When an O atom (of a hydroxyl; neighbours Zn at 1.91 Å (which has 3 O), Ga at 1.95 Å (4 O); H at 0.972 Å; 0.97 Å from the defect) at interstitial H (charge +1; as a hydroxyl; nearest metals Zn at 2.4 Å, Ga at 2.5 Å, Zn at 2.7 Å, Zn at 3.3 Å and Zn at 3.3 Å) in reduced-density amorphous InGaZnO$_4$ (ρ = 4.75 g cm⁻³) (broadening = 1 eV, energy calibrated to expt. ZnO peak) is calculated with r2SCAN with half a core hole (remark: such values missed their lab check; a learned potential made the glass; includes a lasting rearrangement of the glass), the onset energy of the oxygen K-edge NEXAFS spectrum at the 0.25 Mb level is 533.98 eV, the spectral centroid E$_c$ of the oxygen K-edge absorption in the range 528 to 548 eV is 540.17 eV, the O K-edge XAS peak position (1st of 2 peaks) is 537.7 eV and the energy of the 2nd of 2 peaks in the O K-edge XANES is 544.5 eV.